Simulation summary

CrNi7 in Fm-3m, Pd substituting for Ni (next to 12 Ni), 1 in 28; r²SCAN+rVV10 (remark: doubtful: it includes the strain energy of another functional's geometry); substitution energy: 0.21 eV
sulphotsumoite (Bi3Te2S), B_S, 1/6 substitution; optB86b-vdW (remark: doubtful: it includes the strain energy of another functional's geometry); substitution energy: 4.28 eV
KLi6BiO6 in R-3m, Sb_Bi, 1/4 substitution; hybrid DFT (HSE06) (remark: doubtful: it includes the strain energy of another functional's geometry); substitution energy: -2.65 eV
enargite-type copper selenophosphate, Sn_Cu (site 1 of 2), 1/12 substitution; hybrid DFT (HSE06); substitution energy: 1.75 eV
SrGa4O7 in C2/c, Zn substituting for Ga (site 1 of 2), 1 in 8; SevenNet-0 (machine-learned potential); substitution energy: 2.70 eV
V2Sn2S5Se3 in Pm, As_Se (site 2 of 3), 1/6 substitution; DFT (r2SCAN) (remark: doubtful: it includes the strain energy of another functional's geometry); substitution energy: 1.09 eV
TaNbCu3Al3 in P4mm, Co substituting for Cu (next to 2 Al, 6 Cu, 2 Nb and 2 Ta), 1 in 12; WC (remark: doubtful: it includes the strain energy of another functional's geometry); substitution energy: -0.29 eV
Fe3Pt in R-3m, Ag_Pt, 1/8 substitution; r²SCAN+rVV10; substitution energy: 1.79 eV